Simulation summary

PBE predicts that ordered Ta1.5Nb0.5S5 [Pm] has a volume of 24.8 Å³ per atom. PET-MAD-S 1.6 (machine-learned potential) gives zincblende AlN (under an applied pressure of 3 GPa) an enthalpy relative to the wurtzite structure of 13.23 meV/atom.